Computed values

Within optB88-vdW//rev-vdW-DF2, the dissociation of adsorbed SiO into adsorbed O and Si on Al/Rh-terminated RhAl(110) (remark: the same calculation in rev-vdW-DF2 missed its lab check) is found to have an activation barrier from the adsorbed reactant of 0.67 eV and an energy of the transition state relative to the gas-phase reactant of -2.06 eV. the reaction CH2NH* → CHNH* + H* on Si/Ti-terminated C54-TiSi2(131) (axes a < b < c) was studied in RPBE//rev-vdW-DF2, where its activation barrier from the adsorbed reactant equals 0.73 eV and its energy of the transition state relative to the gas-phase reactant equals -0.75 eV. the reaction Ru(EtCp)(dmpd)* → Ru(dmpd)* + (EtCp)* on Ru(0001) precovered with 0.6 dmpd per nm² (1.59 nm² cell, dmpd: 2,4-dimethylpentadienyl) was studied in RPBE//rev-vdW-DF2 (remark: DFT didn't follow the whole path; the saddle is mainly another motion than the bond's breaking; the reactant is unbound in this method, so this means little), where its activation barrier from the adsorbed reactant equals 1.48 eV. Ti(NH)F* dissociation into TiF* and NH* on the N/Ti-terminated TiN(100) surface was studied in RPBE//rev-vdW-DF2, where its activation barrier from the adsorbed reactant equals 2.59 eV. the reaction MoCp(CO)2* → Mo(CO)2* + (Cp)* on Mo(110) was studied in rev-vdW-DF2 (remark: this method missed its lab check; a much lower path may exist; DFT didn't follow the whole path), where its activation barrier from the adsorbed reactant equals 1.70 eV. bond scission in Mo(NH)(PF<sub>3</sub>)<sub>3</sub>* to give Mo(PF<sub>3</sub>)<sub>3</sub>* and NH* on a β-Mo<sub>2</sub>N(001) slab terminated by Mo and N atoms was studied in RPBE//rev-vdW-DF2, where its activation barrier from the adsorbed reactant equals 0.42 eV. Within RPBE//rev-vdW-DF2, the H-transfer step from adsorbed NH<sub>3</sub> to the Ir(211) surface, NH<sub>3</sub>* → NH<sub>2</sub>* + H* is found to have an activation barrier from the adsorbed reactant of 0.99 eV and an energy of the transition state relative to the gas-phase reactant of 0.04 eV. the reaction Al(CH3)2(Cp)* → Al(CH3)2* + (Cp)* on Al-terminated Al3Ta(110) was studied in r2SCAN+rVV10//rev-vdW-DF2 (remark: the same calculation in rev-vdW-DF2 missed its lab check; the barrier may be far too high, as the path may not begin at the reactant's lowest pose), where its activation barrier from the adsorbed reactant equals 0.46 eV and its energy of the transition state relative to the gas-phase reactant equals -1.22 eV. Within RPBE//rev-vdW-DF2, the H-transfer step from adsorbed CH<sub>3</sub>CH<sub>2</sub>CH<sub>2</sub>C to the Rh(111) surface, CH<sub>3</sub>CH<sub>2</sub>CH<sub>2</sub>C* → CH<sub>3</sub>CH<sub>2</sub>CHC* + H* is found to have an activation barrier from the adsorbed reactant of 0.84 eV. the dissociation step *Al(CH<sub>3</sub>)<sub>3</sub>Cl → *Al(CH<sub>3</sub>)<sub>2</sub>Cl + *CH<sub>3</sub> on the (0001) facet of Co was studied in optB88-vdW//rev-vdW-DF2 (remark: the same calculation in rev-vdW-DF2 missed its lab check; a bond is so stretched that an adsorbate may be little more than its pieces; a reactant or product has no intact minimum; the top lies below the separated reactants or products), where its activation barrier from the adsorbed reactant equals -0.01 eV. the dissociation of adsorbed Ni(CO)<sub>3</sub> into adsorbed Ni(CO)<sub>2</sub> and CO on Ni/Si-terminated NiSi(010) (lattice parameters b < a < c) was studied in optB88-vdW//rev-vdW-DF2 (remark: the same calculation in rev-vdW-DF2 missed its lab check), where its activation barrier from the adsorbed reactant equals 0.10 eV. amidinate ligand loss from Al(N(CH<sub>3</sub>)<sub>2</sub>)(Me-amd)* to give Al(N(CH<sub>3</sub>)<sub>2</sub>)* and Me-amd* on Al/Ir-terminated IrAl(110) (Me-amd: N,N'-dimethylacetamidinate) was studied in rev-vdW-DF2 (remark: this method missed its lab check; DFT didn't follow the whole path), where its activation barrier from the adsorbed reactant equals 0.94 eV. Within RPBE//rev-vdW-DF2, cyclo[C(CH<sub>2</sub>CH<sub>3</sub>)(SiCl<sub>3</sub>)CHCHCHCH]* dissociation to (EtCp)* and SiCl<sub>3</sub>* over Ru/Si-terminated RuSi(110) in the CsCl structure (remark: a much lower path may exist; the reactant is unbound in this method, so this means little) is found to have an activation barrier from the adsorbed reactant of 1.54 eV. Within rev-vdW-DF2, the dissociation of SiCl<sub>3</sub>F* into SiCl<sub>3</sub>* and F* on Si-terminated hexagonal MoSi<sub>2</sub>(10-11) (remark: this method missed its lab check) is found to have an activation barrier from the adsorbed reactant of 1.03 eV and an energy of the transition state relative to the gas-phase reactant of 0.62 eV. the reaction CH3CH2OH* → CH3CHOH* + H* on Cu(111) was studied in r2SCAN+rVV10//rev-vdW-DF2 (remark: the same calculation in rev-vdW-DF2 missed its lab check), where its activation barrier from the adsorbed reactant equals 1.37 eV and its energy of the transition state relative to the gas-phase reactant equals 0.70 eV. the reaction Al(CH3)2ClF* → Al(CH3)2Cl* + F* on Al-terminated RuAl(100) was studied in r2SCAN+rVV10//rev-vdW-DF2 (remark: the same calculation in rev-vdW-DF2 missed its lab check), where its activation barrier from the adsorbed reactant equals 0.55 eV.